First-principles data

When orthorhombic Ag₂BaSe₄Si [I222, orthorhombic] is calculated with r²SCAN+rVV10, the theoretical least direct gap is 0.95 eV. When Zr6CCl14 [Cmce] is calculated with HSE06, the theoretical least direct gap is 1.94 eV and the theoretical band gap with spin-orbit coupling is 1.91 eV. We ran HSE06 on rhombohedral Br₆CsInNa₂ [R3, rhombohedral] and found that its theoretical least direct gap is 3.79 eV, its theoretical band gap with spin-orbit coupling is 3.59 eV and its theoretical least direct gap with spin-orbit coupling is 3.62 eV. We ran HSE06 on cubic Cs₂CuF₆Rb [Fm3̄m, cubic] and found that its theoretical least direct gap is 4.33 eV.